Calculated properties

Calculations on a surface Ge atom (bonded to 3 Ge, and to N of the adsorbate; 0.6 Å below the adsorbate-free surface's top heavy atom) beside the adsorbed product of the step Ta(NMe2)5 → Ta(NMe2)4* + NMe2* on clean Ge(100)-p(2×2) with buckled dimers (surface coverage 0.78 nm⁻²) with PBEsol ΔSCF on r2SCAN+rVV10 geometries (remark: its lab check passed, but had no case like this; a 3p hole stands in for the 3d one; the product may have lower forms) yield an E_B(Ge 3d5/2) (adsorbate-free surface E_vac = 0, calibrated to one experimental line) of 34.34 eV and a Ge 3d5/2 binding energy shift relative to the substrate peak of 0.52 eV.